| formula | symmetry | method | formation energy from the elements [eV atom⁻¹] |
|---|---|---|---|
| tetragonal GdAg2 | I4/mmm | HSE06+D3 | -0.28 |